| Formula | Space group | System | Theory | Result | observed |
|---|---|---|---|---|---|
| Sn3ZnO4 | Pmm2, orthorhombic | - | PBE+D3(BJ) | static dielectric constant κ 17 | - |
| ordered W0.5Mo0.5S2 | R3m, rhombohedral | +1% uniaxial strain along [11-20] | PBE+D3(BJ) | mean lateral strain ε_lat -0.212 % | - |
| HfCo6Ge4Si2 | P-6m2, hexagonal | +1% biaxial strain in the (11-20) plane | PBEsol | computed band gap 0.0 eV | - |
| chalcopyrite AISe | I-42d, tetragonal | -2% biaxial strain in the (001) plane | PBEsol | lattice parameter along the a axis 5.940 angstrom; unit-cell parameter c 12.23 angstrom; density 5.856 g/cm³; mean NN distance 2.595 angstrom; smallest first-neighbour distance of silver 2.593 angstrom; distance from Ag to its farthest first-shell neighbor 2.593 angstrom | unstrained AgInSe2 (I-42d): a = 6.09 Å (298 K); unstrained AgInSe2 (chalcopyrite, I-42d): density 5.81 g/cm³ (X-ray) |
| BaCdW2O8 | I-4, tetragonal | - | PBEsol | density 7.127 g/cm³; mean NN distance 1.924 angstrom; lattice parameter along the a axis 5.457 angstrom; unit-cell parameter c 11.66 angstrom; mean Cd-site bond distance (CN = 8) 2.506 angstrom | - |
| BiSbTe3 | R3m, rhombohedral | - | r2SCAN+D4 | computed minimum direct band gap 0.243 eV | - |
| Mg2TlGa | F-43m, cubic | - | PBE | lowest Γ-point phonon frequency excluding acoustic modes (imaginary reported as negative) 74.81 cm-1 | - |
| CaZn2P2 | P-3m1, trigonal | - | HSE06@PBE | computed band gap 1.6 eV | - |
| HfSi3C4 | P3m1, trigonal | on the lattice of TiSi3C4 | PBEsol | mean NN distance 1.880 angstrom; mean Hf-site bond distance (CN = 4) 2.059 angstrom | - |
| ordered Ga0.5Al0.5N | R-3m, rhombohedral | - | PBEsol | average volume per atom 9 A^3/atom | - |
| InGaS2 | P-6m2 | - | PBE+D3(BJ) | computed band gap 1.0 eV | - |
| AuCu2 | Fd-3m | - | PET-OMat-S (machine-learned potential) | average volume per atom 14 A^3/atom | - |
| Al3P2As | I-4m2, tetragonal | - | PET-OMat-S (machine-learned potential) | bulk modulus 77 GPa | - |
| Mg2ScTa | Pmm2, orthorhombic | +0.8% biaxial strain in the (001) plane | r2SCAN | electronic DOS in a window of about ±0.2 eV centered on the Fermi energy 0.888 states/eV per atom | - |
| PdCo4Si10 | I4/mmm | - | MACE-MPA-0 (machine-learned potential) | lowest Γ-point phonon frequency excluding acoustic modes (imaginary reported as negative) 77.07 cm-1 | - |
| TiSn3S8 | R-3m | - | LDA | CBM effective mass 0.59 m0 | - |